{"compound": "Mo5Si3(110)-Si surface carrying an atomic C adlayer", "system": "in-plane cell area 1.01 nm²", "method": "rev-vdW-DF2", "remark": "the surface itself rearranges", "φ (coverage 8.0 nm⁻²) [eV]": 5.01, "q_Bader per adsorbate (average, 8.0 nm⁻²) [e]": -1.93, "φ (coverage 9.9 nm⁻²) [eV]": 4.88, "q_Bader per adsorbate (average, 9.9 nm⁻²) [e]": -1.92, "φ (coverage 11.9 nm⁻²) [eV]": 5.41, "q_Bader per adsorbate (average, 11.9 nm⁻²) [e]": -1.77}
{"compound": "CH3CH2CH3 on Mo(111)", "method": "r²SCAN+rVV10//rev-vdW-DF2", "remark": "the same calculation in rev-vdW-DF2 missed its lab check on binding energies", "harmonic free energy of adsorption at 10 Pa and 200 °C [eV]": 0.58, "harmonic free energy of adsorption at 10 Pa and 300 °C [eV]": 0.80, "harmonic free energy of adsorption at 10 Pa and 400 °C [eV]": 1.02}
{"compound": "gas-phase dissociation SiEt2 → SiEt + C2H5", "method": "CCSD(T)//ωB97X-D3(BJ)", "remark": "not checked against measurements", "bond dissociation energy at 0 K [eV]": 2.99}
{"compound": "the gas-phase dissociation MoFCl5⁻ → MoCl5⁻ + F", "method": "ωB97M-V//ωB97X-D3(BJ)", "remark": "not checked against measurements; far from the other functionals", "0 K dissociation energy [eV]": 3.27}
{"compound": "polar orthorhombic ZrO2 (space group 29) with cation-site Gd at 6.25% and compensating O vacancies on 1.56% of the O sublattice", "system": "(111) film, equibiaxial strain -2%, one SQS realization, cell contents Zr30Gd2O63", "method": "r²SCAN+rVV10", "remark": "the polar phase is strongly distorted", "crystallographic density [g/cm3]": 6.224, "effective IR-active phonon frequency [1/cm]": 270}
{"compound": "an extra Al atom in amorphous Al2SiO5", "system": "charge 0, mean over cells", "method": "DFT-r2SCAN", "remark": "a learned potential made the glass", "QTAIM charge of Al at the start of migration [e]": 2.05, "initial-state total magnetic moment for migration [μ_B]": 1, "Al nearest-neighbor distance before migration [Å]": 1.81, "deformation energy of the glass, initial site of the hop [eV]": 8.47}
{"compound": "Ge dangling bond back-bonded to three O atoms near the GeO2/Ge(001) interface", "system": "3.7 Å into the amorphous GeO2 from interface 2, total charge 0, reaction: Ge-H + H2O → Ge-OH + H2", "method": "DFT-r2SCAN", "remark": "one path at one site in one model; not checked against measurements", "energy of the initial state with respect to a lone neutral passivated site and a free H2O molecule [eV]": -0.56, "energy at the top of the reaction barrier, taking the isolated uncharged passivated site plus H2O in vacuum as zero [eV]": 1.65}
{"compound": "gaseous Fe(C6H6)", "system": "name: (benzene)iron", "method": "ωB97X-D3(BJ)", "Fe–C distance (center to ligand) [Å]": 2.069}
{"compound": "gas-phase DI process e⁻ + Ga(OSiH3) → Ga + SiH3O⁺ + 2e⁻ accompanied by isomerization of the fragment ion", "method": "CCSD(T)//ωB97X-D3(BJ)", "remark": "not checked against measurements", "Eth (thermochemical, 0 K) [eV]": 11.26}
{"compound": "zincblende Ge0.5Si0.5", "space_group": "F-43m, no. 216", "system": "As in an interstitial position", "method": "DFT-r2SCAN", "remark": "the spin is unsure; a lower state may be missing", "unpaired-electron count n_unp at a net charge of +1": 0.0, "unpaired-electron count n_unp at a net charge of 0": 1, "unpaired-electron count n_unp at a net charge of -1": 0.0, "m_loc(As), q = 0, PAW-sphere projection [μ_B]": 0.23}
{"compound": "fcc Ir Σ3 [1-10] ATGB with (7 7 -11)/(-5 -5 13) planes", "method": "r²SCAN + Landauer transport", "remark": "this method missed its lab check; may not be converged", "resistance–area product (RA) [fΩ m²]": 0.638, "average electron reflection coefficient, incident from the (7 7 -11) grain [%]": 55.0, "average electron reflection coefficient, incident from the (-5 -5 13) grain [%]": 56.7, "area-normalized Landauer conductance [×10¹⁵ S/m²]": 0.8753}
{"compound": "reaction of the HF2⁻ anion with Ge(SiH3)F2–SiH3 (model compound for SiGe) that cleaves the Ge–Si linkage in water", "system": "3 additional explicit H₂O, etchant at 1 mol L⁻¹, associative reaction path", "method": "LC-ωPBE-D3(BJ)/SMD//B3LYP-D4", "remark": "this method missed its lab check", "G_rel of the 3rd intermediate (adduct, T = 25 °C, zero at isolated reactants) [kJ/mol]": 81.7, "TS4 Gibbs energy ΔG referenced to the separate reactants at 25 °C (Ge–Si bond rupture) [kJ/mol]": 161.8, "Gibbs energy of the fourth intermediate relative to the separated reactants (with the bond broken and a new group on the center, 25 °C) [kJ/mol]": 148.7, "ΔG of the product complex vs. separated reactants (25 °C) [kJ/mol]": -21.2}
{"compound": "O vacancy near the a-Al2O3/ZnO(11-20) interface", "system": "0.5 Å into the ZnO from interface 1, total charge 0, reaction: the O vacancy + H2 → 2 H on its cations", "method": "HISS + transition-state theory with a kT/h prefactor", "remark": "one path at one site in one model; the H2 is bound to the site; not checked against measurements", "common logarithm of the forward rate coefficient in s⁻¹, with zero-point correction, at 125 °C": 4.6, "common logarithm of the forward rate coefficient in s⁻¹, with zero-point correction, at 400 °C": 8.2, "base-10 logarithm of the reverse rate constant (s⁻¹) including zero-point energy at 125 °C": -6.3, "base-10 logarithm of the reverse rate constant (s⁻¹) including zero-point energy at 400 °C": 1.8}
{"compound": "wurtzite GaN containing 33.3 at.% lutetium relative to total cations", "system": "relaxed lattice parameters and positions (zero stress), one Ga32Lu16N48 SQS, no configurational averaging", "method": "DFT-PBEsol", "remark": "not checked against measurements", "open-circuit longitudinal sound velocity along the c axis [km/s]": 5.56}
{"compound": "W substituting for Al at the Σ5 (310)[001] symmetric tilt grain boundary in NiAl with the CsCl structure", "system": "lowest-energy site, one solute atom per 0.78 nm²", "method": "DFT-r2SCAN", "minimum W-Ni distance from the solute [Å]": 2.43, "minimum W-Al distance from the solute [Å]": 2.83, "Voronoi cell volume of the W solute [Å^3]": 12.6}
{"compound": "substitutional tin (Sn_Ga) with additional fluorine near the a-Al2O3/a-InGaZnO4 heterointerface", "system": "6.9 Å from interface 1 on the amorphous InGaZnO4 side", "method": "DFT-r2SCAN", "remark": "one site in one model; includes a wider rearrangement of the stack; not checked against measurements", "Eb (positive if bound) vs. interstitial F 6.3 Å into amorphous InGaZnO4, EF at the valence band maximum of amorphous InGaZnO4 [eV]": -0.64, "EB, positive when bound, relative to interstitial F 6.3 Å deep in amorphous InGaZnO4, EF at the centre of the amorphous InGaZnO4 gap [eV]": 0.14, "Eb(F) referenced to F interstitial 6.3 Å inside a-InGaZnO4, bound > 0, EF = EC of a-InGaZnO4 [eV]": 0.14}
{"compound": "CH2NH* → CH2* + NH* on Rh(111)", "method": "rev-vdW-DF2", "TS C···N distance (bond cleavage) [Å]": 2.04, "magnitude of the imaginary vibrational wavenumber at the saddle point, slab kept rigid [1/cm]": 540, "q_Bader(ads) at the TS [e]": -0.50, "zero-point vibrational energy correction to the forward reaction barrier [eV]": -0.11}
{"compound": "a-In–Ga–Zn–O with cation ratio In:Ga:Zn = 1:3:2", "system": "H atom (of a hydroxyl; nearest O at 0.969 and 2.81 Å; its O has Ga at 1.94 Å (which has 5 O), Zn at 2.00 Å (4 O)) at interstitial H (charge -1; as a hydroxyl; nearest metals Ga at 2.4 Å, Zn at 2.5 Å, In at 3.1 Å, Ga at 3.4 Å and Zn at 3.7 Å)", "method": "LAK on r²SCAN geometries", "remark": "such values missed their lab check, which had only other elements; a learned potential made the glass; it may ionize in a larger cell; metals trap two of the electrons, and in HSE06 such forms are almost never as stable as charge +1", "²H C_Q [MHz]": 0.295, "ηQ": 0.09}
{"compound": "gas-phase reaction Y(NEt2)3 → YH(NEt2)2 + EtN=CHMe", "method": "ωB97M-V//PBE0-D3(BJ)", "remark": "not checked against measurements; the saddle lies below the separated products", "one-step activation enthalpy at 298 K [kJ/mol]": 90.4, "Gibbs activation energy of the one-step reaction at 298 K and 1 bar [kJ/mol]": 89, "Gibbs activation energy of the one-step reaction at 500 K and 1 bar [kJ/mol]": 87, "Gibbs activation energy of the one-step reaction at 700 K and 1 bar [kJ/mol]": 86}
{"compound": "adsorbate-free Ru (0001) facet", "system": "O atom (bonded to S, and to Ru of the surface; one of 2 alike) of intact adsorbed SO2, adsorbed at an areal density of 0.99/nm²", "method": "r²SCAN ΔSCF on r²SCAN+rVV10 geometries", "remark": "not checked against measurements", "ΔBE(O 1s) vs. O bonded to S in SO2(g) (adsorbate-free surface work function Φ added) [eV]": -4.60, "O 1s initial-state shift vs. S-bound O in SO2(g), adsorbate-free surface work function added [eV]": -0.61, "O 1s final-state shift (screening part only) vs. S-bonded O in SO2(g), after adding the adsorbate-free surface work function [eV]": -3.99}
{"compound": "oxygen vacancy (V_O) close to the interface between amorphous HfO2 and amorphous Al2O3", "system": "1.9 Å into the amorphous HfO2 from interface 1, total charge +2, reaction: H in the O vacancy + H on a nearby anion → the vacancy + H2", "method": "HISS", "remark": "one path at one site in one model; not checked against measurements", "backward barrier [eV]": 2.75}
{"compound": "hydroxylated (101) surface of α-cristobalite SiO2 with 4.9 single silanol groups nm⁻²", "system": "etch step (*O)3Si(OH) + HF(g) + HF(g) → (*O)2SiF(OH) + *OH + HF(g) (HF breaking the Si-O back bond, with a second HF as the proton's relay), surface area of 1.63 nm² per cell", "method": "r²SCAN+rVV10", "zero-point vibrational energy correction to the barrier from the adsorbed state [eV]": -0.07, "ZPE correction to ETS (referenced to separated reactants) [eV]": 0.11, "ΔZPE for co-adsorbing both reactant molecules prior to reaction [eV]": 0.18, "zero-point correction to ΔEr, non-interacting reactants to non-interacting products [eV]": 0.12}
{"compound": "gas-phase reaction Nb(tBu)Cl4 → NbCl4 + tBu", "method": "a collision-limit estimate on PBE0-D3(BJ)", "remark": "not checked against measurements", "log10 of an upper bound on the high-pressure rate constant in s⁻¹ at 200 °C": 8.3, "log10 of an upper bound on the high-pressure rate constant in s⁻¹ at 300 °C": 10.3, "log10 of an upper bound on the high-pressure rate constant in s⁻¹ at 400 °C": 11.6}
{"compound": "a-InGaO (In:Ga = 2:1)", "system": "In atom (neighbours O at 2.12, 2.18, 2.26, 2.27, 2.31 and 2.37 Å; nearest metal In at 3.26 Å; 5.87 Å from the defect) at an O vacancy holding one H (charge 0; as H on metal; the missing O was bonded to 2 In and 1 Ga; nearest metals Ga at 1.9 Å, In at 2.2 Å, In at 2.3 Å, In at 3.4 Å and In at 3.5 Å)", "method": "LAK on r²SCAN geometries", "remark": "not checked against measurements; a learned potential made the glass; the isotropic part lacks core polarization; this form is never the stable one in HSE06", "isotropic hyperfine parameter a for In-115 [MHz]": 38.8, "¹¹⁵In HFCC (smallest-magnitude principal component) [MHz]": 38.0, "intermediate-magnitude principal value of the ¹¹⁵In hyperfine tensor [MHz]": 38.0, "principal value of A(¹¹⁵In) with the largest magnitude [MHz]": 40.3}
{"compound": "atomic N on the Si-terminated C54-TiSi2(111) surface", "system": "axes a < b < c, 1.5 N atoms/nm², most stable site", "method": "rev-vdW-DF2", "remark": "the clean surface is partly reconstructed", "maximum host-atom displacement [Å]": 0.53, "host-lattice distortion energy E_dist [eV]": 0.40}
{"compound": "gas-phase reaction Ru(chd)(CO)2 + cyclo[NHSiH2NHSiH2] → RuH(cyclo[NSiH2NHSiH2])(chd)(CO)2", "system": "second reactant: a molecular model of a silazane ring of two Si; surface modeled: silicon nitride; chd: 1,3-cyclohexadiene", "method": "PW6B95-D3(BJ)//ωB97X-D3(BJ)", "remark": "not checked against measurements; a structure keeps a stray imaginary mode", "H(TS) − H(separated reactants) at 298 K on the singlet (S = 0) surface [kJ/mol]": 75.2}
{"compound": "Al0.67Sc0.33N with 2.08% cation-site Y doping in the layered-hexagonal (h-BN-type) phase, layers held planar", "system": "relaxed lattice parameters and positions (zero stress), one Al31Sc16YN48 SQS, no configurational averaging", "method": "HSE06 on r²SCAN+rVV10 geometries", "remark": "not checked against measurements", "ΔE_VBM with respect to the wurtzite phase (aligned at anion sites) [eV]": 1.29, "shift of the conduction band minimum from its wurtzite-phase value, referenced to the anions [eV]": -0.68}
{"compound": "reaction Si(CH3)(OCH(CH2N(CH3)2)(CH3))* → SiOCH(CH2N(CH3)2)(CH3)* + CH3* on Cu(111)", "method": "r²SCAN+rVV10//rev-vdW-DF2", "remark": "the same calculation in rev-vdW-DF2 missed its lab check", "activation energy (Ea) relative to the adsorbed reactant state [eV]": 1.46}
{"compound": "elementary step CH2N(C)CHC* → CH2NC* + CHC* on Ni-terminated δ-phase Ni2Si(100) (b < a < c setting)", "method": "optB88-vdW//rev-vdW-DF2", "remark": "not checked against measurements", "ΔrE for separately adsorbed species [eV]": -0.56}
{"compound": "cubic diamond (carbon)", "system": "substitutional Ni atom, spin-polarized, total moment 3 μB at charge state -1 and 2 μB at charge state -2", "method": "DFT-r2SCAN", "remark": "this method missed its lab check", "charge-state transition level (-1/-2) referenced to the VBM [eV]": 4.25, "charge-state transition level (-1/-2) under the CBM [eV]": 0.11}
{"compound": "Rh3Te4", "space_group": "C2/m", "system": "r2SCAN structure, axes b < c < a", "method": "r²SCAN + Boltzmann transport with a constant mean free path", "remark": "not checked against measurements", "relative resistivity change in a transverse magnetic field (orbital effect, averaged over three axes, B times mean free path of 100 T nm) [%]": 1.7, "relative resistivity change in a transverse magnetic field (orbital effect, averaged over three axes, B times mean free path of 1000 T nm) [%]": 44, "ordinary (orbital) longitudinal magnetoresistance averaged over three axes at a field–mean-free-path product of 100 T nm [%]": 1.1, "ordinary (orbital) longitudinal magnetoresistance averaged over three axes at a field–mean-free-path product of 1000 T nm [%]": 28}
{"compound": "gaseous La(OMe)2", "system": "name: dimethoxolanthanum", "method": "CCSD(T)//ωB97X-D3(BJ)", "remark": "not checked against measurements", "vertical ionization potential [eV]": 4.96, "ionization energy (adiabatic) [eV]": 4.79, "vertical electron affinity EA_v [eV]": 0.78, "electron affinity E(optimized neutral) − E(optimized anion) [eV]": 0.79, "negative-ion vertical detachment energy [eV]": 0.86}